First-principles data

| formula | symmetry | case | functional | energy relative to the Cc order [meV/atom] |
|---|---|---|---|---|
| SnSi2Ge3 | Cm | Cm order | PBE | 17.25 |